Calculated properties

The initial uptake of MoCl5 after the inhibitor diethyl disulfide (100 Pa; a layer with a one-molecule gap in each cell wherever it stays) on adsorbate-free Mo(110) against non-crystalline Si₃N₄ with 4.3 NH₂ and 4.3 NH per square nanometre (10 Pa precursor partial pressure) was studied in transition-state theory on rev-vdW-DF2//r²SCAN+rVV10 (no better than guessing on published processes) (remark: this method missed its lab check on sticking probabilities; first steps on ideal surfaces, not a film's selectivity; one patch of a glass that a learned potential made; the limits are for a further step that takes 1 s or no time; the slab has a lower form; this approach missed its lab check on selectivity; uptake on Mo(110) is rough; uptake on Si3N4 may be too high), where its lower bound on log10 of the ratio of uptake rates, Mo(110) to Si₃N₄, at 550 °C equals 0.4 and its upper limit of the log10 uptake-rate ratio Mo(110)/Si₃N₄ at 550 °C equals 1.4.